First-principles data

Compound & Space group & Theory & Heat of formation [eV per atom] \\
\hline
Cu3SiSe2S2 & #5 & r2SCAN meta-GGA & -0.44 \\